Relaxed structures from a DFT study of Ag on Nb's site at the 1/2⟨111⟩ edge dislocation in Nb (Im-3m)

They can include metastable forms and reference structures, such as a clean host or a free molecule. Learned potentials proposed many of the starting structures, and made any amorphous part.

The defect in the dipole's cell (AgNb413), relaxed in PBEsol with the first 233 atoms held:
414
Lattice="32.6508 0 0 0.5205 27.8185 -2.6723 0 0 8.0168" pbc="T T T"
Nb 3.41 17.716 -1.375
Nb 6.192 17.789 -1.361
Nb 11.879 22.409 -1.353
Nb 14.924 26.809 -1.356
Nb 11.954 26.943 -1.353
Nb 9.033 27.004 -1.351
Nb 8.995 17.804 -1.336
Nb 11.789 17.762 -1.32
Nb 3.279 22.367 -1.34
Nb 6.155 22.422 -1.344
Nb 9.017 22.437 -1.348
Nb 3.171 26.859 -1.346
Nb 6.121 26.969 -1.348
Nb 3.302 5.685 -0.053
Nb 6.39 5.885 -0.086
Nb 30.233 0.993 -0.014
Nb 0.581 1.146 -0.026
Nb 15.481 1.141 0.003
Nb 3.584 1.307 -0.032
Nb 12.477 1.31 0.004
Nb 6.557 1.438 -0.029
Nb 9.505 1.443 -0.002
Nb 21.5 5.403 -0.008
Nb 24.36 5.384 -0.013
Nb 27.224 5.407 -0.016
Nb 18.624 5.462 0.002
Nb 30.104 5.469 -0.021
Nb 0.351 5.561 -0.037
Nb 15.724 5.557 0.021
Nb 12.765 5.692 0.037
Nb 16.091 10.279 -0.03
Nb 32.67 10.267 0.012
Nb 2.693 10.448 0
Nb 13.425 10.468 -0.014
Nb 5.356 10.669 -0.003
Nb 10.761 10.688 -0.009
Nb 8.059 10.792 -0.005
Nb 2.559 15.285 -0.034
Nb 13.566 15.306 0.016
Nb 5.293 15.411 -0.029
Nb 10.831 15.423 0.014
Nb 8.061 15.461 -0.008
Nb 5.227 20.105 -0.019
Nb 8.063 20.132 -0.009
Nb 10.899 20.116 -0.001
Nb 2.25 24.59 0.007
Nb 13.863 24.626 -0.031
Nb 5.172 24.683 -0.001
Nb 8.065 24.728 -0.011
Nb 10.952 24.707 -0.021
Nb 9.659 5.895 0.06
Nb 4.67 8.166 1.25
Nb 7.227 8.385 1.241
Nb 20.5 3.145 1.339
Nb 23.394 3.094 1.328
Nb 26.281 3.11 1.319
Nb 17.57 3.249 1.349
Nb 29.187 3.184 1.31
Nb 32.135 3.3 1.299
Nb 2.482 3.455 1.286
Nb 5.515 3.633 1.29
Nb 8.533 3.694 1.328
Nb 20.587 7.726 1.312
Nb 23.418 7.691 1.316
Nb 26.255 7.699 1.328
Nb 29.085 7.746 1.334
Nb 17.778 7.8 1.318
Nb 31.895 7.833 1.331
Nb 15.009 7.916 1.344
Nb 2.006 7.959 1.305
Nb 1.711 12.812 1.332
Nb 4.395 12.996 1.317
Nb 12.624 12.958 1.338
Nb 7.131 13.103 1.322
Nb 9.905 13.091 1.343
Nb 4.333 17.747 1.3
Nb 7.125 17.8 1.319
Nb 9.928 17.796 1.343
Nb 4.239 22.39 1.33
Nb 7.11 22.431 1.327
Nb 9.97 22.432 1.323
Nb 12.837 22.391 1.317
Nb 1.178 26.762 1.334
Nb 4.16 26.903 1.324
Nb 12.938 26.906 1.319
Nb 7.095 26.991 1.324
Nb 10.002 26.994 1.32
Nb 14.587 3.4 1.363
Nb 11.556 3.588 1.361
Nb 12.324 8.103 1.392
Nb 9.76 8.363 1.449
Nb 12.713 17.734 1.354
Nb 1.583 1.199 2.643
Nb 4.579 1.356 2.639
Nb 7.54 1.46 2.65
Nb 31.067 5.497 2.647
Nb 1.327 5.598 2.631
Nb 4.307 5.744 2.611
Nb 7.445 5.911 2.619
Nb 16.988 10.227 2.637
Nb 3.465 15.334 2.638
Nb 6.213 15.436 2.649
Nb 3.344 20.066 2.65
Nb 11.918 24.685 2.648
Nb 31.23 1.042 2.654
Nb 16.484 1.085 2.673
Nb 13.477 1.254 2.675
Nb 10.491 1.409 2.674
Nb 19.585 5.438 2.669
Nb 22.454 5.392 2.662
Nb 25.314 5.388 2.658
Nb 28.182 5.424 2.655
Nb 16.697 5.521 2.687
Nb 13.761 5.641 2.702
Nb 10.708 5.841 2.738
Nb 0.913 10.322 2.68
Nb 14.311 10.4 2.653
Nb 3.578 10.52 2.668
Nb 11.655 10.622 2.663
Nb 6.257 10.727 2.669
Nb 8.96 10.781 2.669
Nb 11.748 15.392 2.689
Nb 8.987 15.458 2.673
Nb 6.172 20.118 2.656
Nb 9.008 20.131 2.667
Nb 11.842 20.102 2.672
Nb 3.228 24.626 2.676
Nb 6.139 24.705 2.668
Nb 9.026 24.729 2.659
Nb 5.519 8.267 3.889
Nb 21.468 3.121 4.008
Nb 24.356 3.092 3.997
Nb 27.246 3.13 3.988
Nb 18.552 3.208 4.018
Nb 30.165 3.218 3.98
Nb 0.478 3.348 3.967
Nb 15.587 3.345 4.031
Nb 3.492 3.516 3.958
Nb 12.568 3.525 4.036
Nb 6.523 3.672 3.973
Nb 9.539 3.677 4.014
Nb 21.529 7.71 3.985
Nb 24.364 7.689 3.992
Nb 27.2 7.711 4.003
Nb 18.711 7.77 3.987
Nb 30.025 7.771 4.008
Nb 0.172 7.871 3.996
Nb 15.926 7.873 4.006
Nb 2.905 8.016 3.965
Nb 13.208 8.029 4.043
Nb 8.07 8.384 3.988
Nb 2.602 12.876 4
Nb 13.518 12.897 4.004
Nb 5.299 13.046 3.986
Nb 8.057 13.111 4.001
Nb 10.819 13.059 4.019
Nb 5.261 17.772 3.977
Nb 8.06 17.805 4
Nb 10.86 17.782 4.021
Nb 5.198 22.408 4.001
Nb 8.063 22.436 3.999
Nb 10.923 22.423 3.994
Nb 2.176 26.812 4.002
Nb 5.144 26.94 3.997
Nb 13.928 26.86 3.991
Nb 8.065 27.003 3.995
Nb 10.976 26.972 3.992
Nb 10.613 8.295 4.126
Nb 17.484 1.03 5.343
Nb 32.231 1.093 5.322
Nb 14.479 1.197 5.348
Nb 2.585 1.254 5.315
Nb 5.571 1.402 5.312
Nb 11.483 1.362 5.349
Nb 8.523 1.462 5.334
Nb 20.543 5.418 5.339
Nb 23.407 5.386 5.333
Nb 26.268 5.395 5.329
Nb 29.142 5.445 5.326
Nb 32.032 5.528 5.313
Nb 2.31 5.639 5.299
Nb 5.342 5.82 5.266
Nb 15.199 10.337 5.321
Nb 1.804 10.383 5.349
Nb 12.541 10.544 5.335
Nb 4.464 10.599 5.34
Nb 9.86 10.743 5.339
Nb 7.158 10.771 5.339
Nb 4.376 15.377 5.312
Nb 7.136 15.454 5.328
Nb 4.285 20.088 5.324
Nb 7.117 20.128 5.332
Nb 9.954 20.126 5.343
Nb 12.782 20.083 5.344
Nb 4.203 24.656 5.346
Nb 7.102 24.72 5.337
Nb 9.988 24.722 5.328
Nb 12.888 24.658 5.317
Nb 17.661 5.49 5.352
Nb 14.746 5.596 5.37
Nb 11.752 5.76 5.393
Nb 8.58 5.912 5.356
Nb 31.768 10.217 5.36
Nb 9.91 15.445 5.353
Nb 12.66 15.353 5.362
Nb 31.147 3.257 6.648
Nb 1.477 3.4 6.634
Nb 4.504 3.579 6.631
Nb 3.794 8.084 6.621
Nb 6.368 8.347 6.551
Nb 22.432 3.104 6.676
Nb 25.318 3.097 6.667
Nb 19.529 3.174 6.687
Nb 28.215 3.155 6.657
Nb 16.581 3.294 6.699
Nb 13.58 3.459 6.709
Nb 10.547 3.64 6.699
Nb 7.53 3.692 6.659
Nb 19.647 7.746 6.658
Nb 22.473 7.699 6.658
Nb 25.31 7.691 6.669
Nb 28.143 7.726 6.677
Nb 16.848 7.834 6.669
Nb 30.961 7.8 6.679
Nb 1.093 7.912 6.66
Nb 14.101 7.968 6.701
Nb 8.903 8.386 6.742
Nb 14.409 12.833 6.669
Nb 3.497 12.938 6.667
Nb 11.725 13.014 6.689
Nb 6.211 13.083 6.66
Nb 8.982 13.107 6.681
Nb 11.458 8.194 6.768
Nb 25.286 17.022 -1.374
Nb 27.972 17.224 -1.362
Nb 30.644 17.416 -1.371
Nb 0.672 17.583 -1.377
Nb 23.809 21.863 -1.375
Nb 20.622 22.096 -1.399
Nb 17.65 22.246 -1.383
Nb 14.753 22.342 -1.362
Nb 20.938 26.468 -1.367
Nb 17.933 26.645 -1.362
Nb 22.564 17.109 -1.348
Nb 19.915 17.313 -1.341
Nb 17.243 17.5 -1.332
Nb 14.542 17.655 -1.318
Nb 27.124 21.994 -1.294
Nb 30.139 22.177 -1.323
Nb 33.046 22.283 -1.333
Nb 23.892 26.344 -1.349
Nb 26.831 26.394 -1.322
Nb 29.818 26.552 -1.325
Nb 32.829 26.714 -1.334
Nb 21.772 19.602 -0.126
Nb 24.352 0.808 -0.008
Nb 21.444 0.853 -0.005
Nb 27.265 0.866 -0.009
Nb 18.485 0.978 -0.004
Nb 21.573 10.048 -0.038
Nb 24.371 10.018 -0.018
Nb 27.171 10.043 0.005
Nb 18.807 10.141 -0.041
Nb 29.943 10.133 0.015
Nb 24.379 14.717 -0.019
Nb 21.629 14.792 -0.029
Nb 27.133 14.778 -0.007
Nb 29.835 14.93 -0.018
Nb 18.932 14.952 -0.012
Nb 16.259 15.134 0.003
Nb 32.512 15.11 -0.027
Ag 24.387 19.31 -0.024
Nb 19.198 19.822 -0.039
Nb 29.573 19.793 0.01
Nb 32.263 19.931 -0.018
Nb 2.41 20.038 -0.024
Nb 16.508 19.959 -0.009
Nb 13.714 20.059 -0.001
Nb 22.874 24.114 -0.043
Nb 25.88 24.1 0.02
Nb 19.826 24.322 -0.05
Nb 28.925 24.289 0.027
Nb 16.816 24.502 -0.043
Nb 31.939 24.465 0.02
Nb 27.003 19.575 0.095
Nb 20.691 12.446 1.295
Nb 23.449 12.369 1.307
Nb 26.222 12.382 1.334
Nb 28.974 12.474 1.341
Nb 17.979 12.59 1.304
Nb 31.682 12.63 1.34
Nb 15.301 12.77 1.318
Nb 23.48 17.033 1.338
Nb 26.203 17.094 1.311
Nb 20.798 17.248 1.327
Nb 28.857 17.287 1.308
Nb 18.13 17.442 1.341
Nb 31.533 17.473 1.304
Nb 1.581 17.632 1.294
Nb 24.923 21.861 1.337
Nb 21.626 22.018 1.264
Nb 18.619 22.208 1.296
Nb 1.359 22.312 1.336
Nb 15.716 22.315 1.306
Nb 24.871 26.34 1.333
Nb 21.929 26.414 1.307
Nb 18.936 26.589 1.308
Nb 30.819 26.606 1.344
Nb 15.923 26.759 1.313
Nb 15.453 17.608 1.352
Nb 28.127 22.067 1.371
Nb 31.107 22.215 1.356
Nb 27.821 26.442 1.352
Nb 22.705 19.495 2.472
Nb 22.502 10.032 2.64
Nb 19.722 10.099 2.631
Nb 0.758 15.17 2.642
Nb 20.122 19.75 2.612
Nb 0.543 19.97 2.648
Nb 20.845 24.243 2.627
Nb 17.815 24.446 2.626
Nb 14.84 24.592 2.639
Nb 22.418 0.825 2.667
Nb 25.319 0.817 2.662
Nb 19.479 0.928 2.667
Nb 28.247 0.903 2.661
Nb 25.304 10.017 2.662
Nb 28.099 10.065 2.681
Nb 30.859 10.171 2.687
Nb 22.526 14.723 2.657
Nb 25.298 14.726 2.657
Nb 28.049 14.807 2.665
Nb 19.822 14.892 2.654
Nb 30.728 14.991 2.65
Nb 17.148 15.072 2.67
Nb 14.466 15.252 2.684
Nb 27.78 19.64 2.718
Nb 30.445 19.843 2.682
Nb 17.413 19.924 2.661
Nb 14.648 20.03 2.673
Nb 23.884 24.098 2.653
Nb 26.897 24.163 2.692
Nb 29.931 24.35 2.701
Nb 32.931 24.51 2.687
Nb 25.244 19.424 2.76
Nb 22.726 21.922 3.934
Nb 21.607 12.409 3.97
Nb 24.374 12.361 3.989
Nb 27.144 12.401 4.011
Nb 18.877 12.537 3.973
Nb 29.881 12.522 4.014
Nb 16.192 12.708 3.986
Nb 32.576 12.69 4.01
Nb 24.382 17.037 3.99
Nb 21.694 17.173 3.999
Nb 27.075 17.154 3.983
Nb 19.025 17.382 4.006
Nb 29.748 17.355 3.98
Nb 32.423 17.532 3.969
Nb 16.354 17.557 4.021
Nb 2.493 17.675 3.967
Nb 13.63 17.696 4.027
Nb 19.623 22.146 3.962
Nb 29.131 22.117 4.028
Nb 32.082 22.249 4.015
Nb 2.32 22.342 4.005
Nb 16.677 22.28 3.975
Nb 13.794 22.369 3.987
Nb 22.911 26.37 3.984
Nb 25.852 26.358 4.017
Nb 19.937 26.531 3.977
Nb 28.819 26.5 4.024
Nb 16.928 26.703 3.984
Nb 31.824 26.661 4.014
Nb 26.02 21.905 4.052
Nb 23.535 19.431 5.207
Nb 23.386 0.812 5.337
Nb 26.289 0.838 5.335
Nb 20.465 0.887 5.338
Nb 29.236 0.947 5.333
Nb 23.437 10.019 5.319
Nb 26.24 10.03 5.342
Nb 20.646 10.07 5.305
Nb 17.893 10.18 5.307
Nb 23.459 14.73 5.322
Nb 26.233 14.712 5.321
Nb 20.715 14.824 5.317
Nb 28.944 14.871 5.33
Nb 18.041 15.014 5.338
Nb 31.622 15.049 5.32
Nb 1.656 15.23 5.313
Nb 20.999 19.672 5.27
Nb 18.327 19.871 5.306
Nb 31.357 19.895 5.329
Nb 1.474 20.006 5.319
Nb 15.577 19.997 5.343
Nb 24.869 24.091 5.341
Nb 21.855 24.185 5.302
Nb 18.821 24.386 5.292
Nb 15.825 24.548 5.306
Nb 29.026 10.092 5.358
Nb 15.364 15.193 5.352
Nb 28.652 19.719 5.377
Nb 27.907 24.214 5.368
Nb 30.938 24.409 5.368
Nb 1.269 24.554 5.354
Nb 26.073 19.475 5.505
Nb 22.527 12.387 6.646
Nb 19.782 12.488 6.644
Nb 25.298 12.366 6.673
Nb 28.062 12.435 6.688
Nb 17.083 12.648 6.654
Nb 30.783 12.574 6.687
Nb 0.818 12.752 6.68

The defect in the dipole's cell (AgNb413), relaxed in PBEsol with the first 234 atoms held:
414
Lattice="32.6508 0 0 0.5205 27.8185 -2.6723 0 0 8.0168" pbc="T T T"
Nb 6.192 17.789 -1.361
Nb 11.879 22.409 -1.353
Nb 14.924 26.809 -1.356
Nb 11.954 26.943 -1.353
Nb 9.033 27.004 -1.351
Nb 8.995 17.804 -1.336
Nb 11.789 17.762 -1.32
Nb 6.155 22.422 -1.344
Nb 9.017 22.437 -1.348
Nb 3.171 26.859 -1.346
Nb 6.121 26.969 -1.348
Nb 3.302 5.685 -0.053
Nb 6.39 5.885 -0.086
Nb 18.482 0.978 -0.004
Nb 0.581 1.146 -0.026
Nb 15.481 1.141 0.003
Nb 3.584 1.307 -0.032
Nb 12.477 1.31 0.004
Nb 6.557 1.438 -0.029
Nb 9.505 1.443 -0.002
Nb 21.5 5.403 -0.008
Nb 24.36 5.384 -0.013
Nb 27.224 5.407 -0.016
Nb 18.624 5.462 0.002
Nb 30.104 5.469 -0.021
Nb 0.351 5.561 -0.037
Nb 15.724 5.557 0.021
Nb 12.765 5.692 0.037
Nb 16.091 10.279 -0.03
Nb 32.67 10.267 0.012
Nb 2.693 10.448 0
Nb 13.425 10.468 -0.014
Nb 5.356 10.669 -0.003
Nb 10.761 10.688 -0.009
Nb 8.059 10.792 -0.005
Nb 13.566 15.306 0.016
Nb 5.293 15.411 -0.029
Nb 10.831 15.423 0.014
Nb 8.061 15.461 -0.008
Nb 5.227 20.105 -0.019
Nb 8.063 20.132 -0.009
Nb 10.899 20.116 -0.001
Nb 13.72 20.061 -0.001
Nb 13.863 24.626 -0.031
Nb 5.172 24.683 -0.001
Nb 8.065 24.728 -0.011
Nb 10.952 24.707 -0.021
Nb 9.659 5.895 0.06
Nb 4.67 8.166 1.25
Nb 7.227 8.385 1.241
Nb 20.5 3.145 1.339
Nb 23.394 3.094 1.328
Nb 26.281 3.11 1.319
Nb 17.57 3.249 1.349
Nb 29.187 3.184 1.31
Nb 32.135 3.3 1.299
Nb 2.482 3.455 1.286
Nb 5.515 3.633 1.29
Nb 8.533 3.694 1.328
Nb 20.587 7.726 1.312
Nb 23.418 7.691 1.316
Nb 26.255 7.699 1.328
Nb 29.085 7.746 1.334
Nb 17.778 7.8 1.318
Nb 31.895 7.833 1.331
Nb 15.009 7.916 1.344
Nb 2.006 7.959 1.305
Nb 15.299 12.77 1.318
Nb 4.395 12.996 1.317
Nb 12.624 12.958 1.338
Nb 7.131 13.103 1.322
Nb 9.905 13.091 1.343
Nb 4.333 17.747 1.3
Nb 7.125 17.8 1.319
Nb 9.928 17.796 1.343
Nb 4.239 22.39 1.33
Nb 7.11 22.431 1.327
Nb 9.97 22.432 1.323
Nb 12.837 22.391 1.317
Nb 1.178 26.762 1.334
Nb 15.924 26.755 1.314
Nb 4.16 26.903 1.324
Nb 12.938 26.906 1.319
Nb 7.095 26.991 1.324
Nb 10.002 26.994 1.32
Nb 14.587 3.4 1.363
Nb 11.556 3.588 1.361
Nb 12.324 8.103 1.392
Nb 9.76 8.363 1.449
Nb 12.713 17.734 1.354
Nb 1.583 1.199 2.643
Nb 4.579 1.356 2.639
Nb 7.54 1.46 2.65
Nb 31.067 5.497 2.647
Nb 1.327 5.598 2.631
Nb 4.307 5.744 2.611
Nb 7.445 5.911 2.619
Nb 16.988 10.227 2.637
Nb 3.465 15.334 2.638
Nb 6.213 15.436 2.649
Nb 14.843 24.587 2.638
Nb 11.918 24.685 2.648
Nb 31.23 1.042 2.654
Nb 16.484 1.085 2.673
Nb 13.477 1.254 2.675
Nb 10.491 1.409 2.674
Nb 19.585 5.438 2.669
Nb 22.454 5.392 2.662
Nb 25.314 5.388 2.658
Nb 28.182 5.424 2.655
Nb 16.697 5.521 2.687
Nb 13.761 5.641 2.702
Nb 10.708 5.841 2.738
Nb 0.913 10.322 2.68
Nb 14.311 10.4 2.653
Nb 3.578 10.52 2.668
Nb 11.655 10.622 2.663
Nb 6.257 10.727 2.669
Nb 8.96 10.781 2.669
Nb 14.467 15.253 2.684
Nb 11.748 15.392 2.689
Nb 8.987 15.458 2.673
Nb 6.172 20.118 2.656
Nb 9.008 20.131 2.667
Nb 11.842 20.102 2.672
Nb 3.228 24.626 2.676
Nb 6.139 24.705 2.668
Nb 9.026 24.729 2.659
Nb 5.519 8.267 3.889
Nb 21.468 3.121 4.008
Nb 24.356 3.092 3.997
Nb 27.246 3.13 3.988
Nb 18.552 3.208 4.018
Nb 30.165 3.218 3.98
Nb 0.478 3.348 3.967
Nb 15.587 3.345 4.031
Nb 3.492 3.516 3.958
Nb 12.568 3.525 4.036
Nb 6.523 3.672 3.973
Nb 9.539 3.677 4.014
Nb 21.529 7.71 3.985
Nb 24.364 7.689 3.992
Nb 27.2 7.711 4.003
Nb 18.711 7.77 3.987
Nb 30.025 7.771 4.008
Nb 0.172 7.871 3.996
Nb 15.926 7.873 4.006
Nb 2.905 8.016 3.965
Nb 13.208 8.029 4.043
Nb 8.07 8.384 3.988
Nb 2.602 12.876 4
Nb 13.518 12.897 4.004
Nb 5.299 13.046 3.986
Nb 8.057 13.111 4.001
Nb 10.819 13.059 4.019
Nb 13.632 17.699 4.026
Nb 5.261 17.772 3.977
Nb 8.06 17.805 4
Nb 10.86 17.782 4.021
Nb 5.198 22.408 4.001
Nb 8.063 22.436 3.999
Nb 10.923 22.423 3.994
Nb 13.797 22.369 3.985
Nb 2.176 26.812 4.002
Nb 5.144 26.94 3.997
Nb 13.928 26.86 3.991
Nb 8.065 27.003 3.995
Nb 10.976 26.972 3.992
Nb 10.613 8.295 4.126
Nb 17.484 1.03 5.343
Nb 32.231 1.093 5.322
Nb 14.479 1.197 5.348
Nb 2.585 1.254 5.315
Nb 5.571 1.402 5.312
Nb 11.483 1.362 5.349
Nb 8.523 1.462 5.334
Nb 20.543 5.418 5.339
Nb 23.407 5.386 5.333
Nb 26.268 5.395 5.329
Nb 29.142 5.445 5.326
Nb 32.032 5.528 5.313
Nb 2.31 5.639 5.299
Nb 5.342 5.82 5.266
Nb 17.893 10.18 5.306
Nb 15.199 10.337 5.321
Nb 1.804 10.383 5.349
Nb 12.541 10.544 5.335
Nb 4.464 10.599 5.34
Nb 9.86 10.743 5.339
Nb 7.158 10.771 5.339
Nb 4.376 15.377 5.312
Nb 7.136 15.454 5.328
Nb 4.285 20.088 5.324
Nb 7.117 20.128 5.332
Nb 9.954 20.126 5.343
Nb 12.782 20.083 5.344
Nb 4.203 24.656 5.346
Nb 7.102 24.72 5.337
Nb 9.988 24.722 5.328
Nb 12.888 24.658 5.317
Nb 17.661 5.49 5.352
Nb 14.746 5.596 5.37
Nb 11.752 5.76 5.393
Nb 8.58 5.912 5.356
Nb 9.91 15.445 5.353
Nb 12.66 15.353 5.362
Nb 31.147 3.257 6.648
Nb 1.477 3.4 6.634
Nb 4.504 3.579 6.631
Nb 3.794 8.084 6.621
Nb 6.368 8.347 6.551
Nb 22.432 3.104 6.676
Nb 25.318 3.097 6.667
Nb 19.529 3.174 6.687
Nb 28.215 3.155 6.657
Nb 16.581 3.294 6.699
Nb 13.58 3.459 6.709
Nb 10.547 3.64 6.699
Nb 7.53 3.692 6.659
Nb 19.647 7.746 6.658
Nb 22.473 7.699 6.658
Nb 25.31 7.691 6.669
Nb 28.143 7.726 6.677
Nb 16.848 7.834 6.669
Nb 30.961 7.8 6.679
Nb 1.093 7.912 6.66
Nb 14.101 7.968 6.701
Nb 8.903 8.386 6.742
Nb 14.409 12.833 6.669
Nb 3.497 12.938 6.667
Nb 11.725 13.014 6.689
Nb 6.211 13.083 6.66
Nb 8.982 13.107 6.681
Nb 11.458 8.194 6.768
Nb 27.979 17.201 -1.359
Nb 30.648 17.412 -1.365
Nb 0.678 17.582 -1.377
Nb 3.413 17.714 -1.376
Nb 23.734 21.892 -1.396
Nb 20.607 22.096 -1.389
Nb 17.647 22.24 -1.375
Nb 14.754 22.341 -1.362
Nb 23.894 26.353 -1.363
Nb 20.93 26.484 -1.371
Nb 17.926 26.649 -1.364
Nb 25.291 17.045 -1.349
Nb 22.6 17.13 -1.347
Nb 19.92 17.321 -1.344
Nb 17.254 17.504 -1.329
Nb 14.547 17.656 -1.32
Nb 27.024 21.945 -1.289
Nb 30.108 22.162 -1.32
Nb 33.047 22.286 -1.333
Nb 3.28 22.37 -1.342
Nb 26.835 26.382 -1.331
Nb 29.812 26.546 -1.326
Nb 32.822 26.711 -1.335
Nb 24.409 19.428 -0.091
Nb 21.872 19.597 -0.1
Nb 19.235 19.817 -0.051
Nb 19.817 24.331 -0.054
Nb 24.357 0.808 -0.012
Nb 21.445 0.857 -0.009
Nb 27.267 0.864 -0.014
Nb 30.228 0.99 -0.016
Nb 21.572 10.048 -0.036
Nb 24.37 10.015 -0.017
Nb 27.17 10.044 0.005
Nb 18.805 10.139 -0.04
Nb 29.945 10.126 0.016
Nb 24.377 14.724 -0.014
Nb 27.144 14.741 -0.015
Nb 21.62 14.784 -0.027
Nb 29.844 14.923 -0.014
Nb 18.936 14.956 -0.011
Nb 16.26 15.135 0.002
Nb 32.519 15.106 -0.026
Nb 2.56 15.283 -0.033
Nb 29.557 19.776 0.022
Nb 32.281 19.938 -0.021
Nb 2.41 20.04 -0.027
Nb 16.506 19.957 -0.009
Nb 22.851 24.149 -0.04
Nb 25.864 24.11 -0.003
Nb 28.901 24.263 0.021
Nb 16.813 24.5 -0.044
Nb 31.927 24.458 0.019
Nb 2.25 24.593 0.005
Nb 26.959 19.526 0.167
Nb 20.691 12.449 1.302
Nb 23.446 12.373 1.311
Nb 26.218 12.38 1.338
Nb 28.973 12.471 1.349
Nb 17.978 12.592 1.305
Nb 31.682 12.627 1.342
Nb 1.711 12.811 1.333
Nb 23.468 17.079 1.327
Nb 26.193 17.055 1.302
Nb 20.811 17.251 1.329
Nb 28.872 17.28 1.314
Nb 18.142 17.443 1.336
Nb 31.545 17.471 1.3
Nb 1.583 17.631 1.294
Nb 24.865 21.877 1.325
Nb 21.625 22.035 1.264
Nb 18.627 22.203 1.284
Nb 31.109 22.219 1.345
Nb 1.358 22.318 1.336
Nb 15.716 22.308 1.304
Nb 24.875 26.343 1.322
Nb 21.927 26.428 1.301
Nb 27.819 26.43 1.346
Nb 18.93 26.592 1.307
Nb 30.815 26.601 1.343
Nb 15.453 17.61 1.351
Nb 28.112 22.04 1.379
Nb 22.661 19.542 2.533
Nb 22.502 10.032 2.64
Nb 19.723 10.105 2.631
Nb 22.539 14.761 2.648
Nb 0.76 15.167 2.643
Nb 20.107 19.762 2.622
Nb 3.349 20.067 2.648
Nb 23.864 24.097 2.631
Nb 20.823 24.269 2.619
Nb 17.806 24.452 2.623
Nb 22.42 0.831 2.663
Nb 25.324 0.817 2.66
Nb 19.477 0.933 2.666
Nb 28.247 0.899 2.66
Nb 25.303 10.021 2.663
Nb 28.098 10.065 2.683
Nb 30.858 10.172 2.689
Nb 25.296 14.722 2.664
Nb 28.04 14.817 2.67
Nb 19.83 14.897 2.657
Nb 30.734 14.985 2.654
Nb 17.153 15.076 2.67
Ag 25.28 19.32 2.688
Nb 30.486 19.846 2.676
Nb 17.434 19.915 2.655
Nb 0.542 19.973 2.651
Nb 14.649 20.03 2.669
Nb 26.869 24.126 2.694
Nb 29.919 24.34 2.696
Nb 32.926 24.511 2.687
Nb 27.897 19.636 2.755
Nb 22.621 21.974 3.937
Nb 21.603 12.415 3.972
Nb 24.37 12.363 3.989
Nb 27.14 12.402 4.014
Nb 18.879 12.539 3.974
Nb 29.881 12.517 4.017
Nb 16.192 12.711 3.986
Nb 32.577 12.687 4.011
Nb 24.388 17.014 4.013
Nb 27.107 17.133 3.989
Nb 21.699 17.194 3.999
Nb 29.756 17.346 3.981
Nb 19.027 17.384 4.009
Nb 32.437 17.528 3.974
Nb 16.359 17.559 4.019
Nb 2.497 17.676 3.966
Nb 25.957 21.866 4.032
Nb 29.115 22.118 4.041
Nb 19.596 22.163 3.961
Nb 2.321 22.344 4.005
Nb 16.682 22.278 3.972
Nb 32.078 22.256 4.025
Nb 22.916 26.382 3.975
Nb 25.853 26.35 4.004
Nb 19.932 26.537 3.977
Nb 28.811 26.483 4.019
Nb 16.922 26.705 3.982
Nb 31.817 26.657 4.011
Nb 23.595 19.454 5.158
Nb 23.391 0.813 5.335
Nb 26.293 0.834 5.33
Nb 20.464 0.891 5.337
Nb 29.233 0.941 5.33
Nb 23.433 10.022 5.319
Nb 26.236 10.026 5.343
Nb 20.643 10.07 5.305
Nb 23.439 14.703 5.338
Nb 26.215 14.741 5.338
Nb 20.723 14.842 5.324
Nb 28.953 14.852 5.338
Nb 18.043 15.015 5.338
Nb 31.625 15.048 5.322
Nb 1.658 15.226 5.313
Nb 21.022 19.685 5.266
Nb 18.334 19.876 5.322
Nb 31.362 19.892 5.348
Nb 1.477 20.008 5.318
Nb 15.581 19.996 5.339
Nb 24.875 24.09 5.326
Nb 21.84 24.196 5.297
Nb 18.807 24.394 5.293
Nb 15.823 24.548 5.306
Nb 29.023 10.092 5.359
Nb 31.768 10.216 5.359
Nb 15.365 15.197 5.351
Nb 28.67 19.704 5.376
Nb 27.893 24.204 5.365
Nb 30.924 24.401 5.37
Nb 1.265 24.554 5.355
Nb 26.128 19.445 5.472
Nb 22.524 12.387 6.649
Nb 19.782 12.491 6.645
Nb 25.296 12.365 6.673
Nb 28.059 12.43 6.691
Nb 17.084 12.649 6.654
Nb 30.784 12.57 6.689
Nb 0.819 12.749 6.681
